Simulation summary

Crystal  Symmetry  Method  Stiffness coefficient c44 [GPa]  Stiffness coefficient c55 [GPa]  Stiffness coefficient c66 [GPa]
LaPtAl  Pnma, orthorhombic  r2SCAN  47.1  27.3  29.3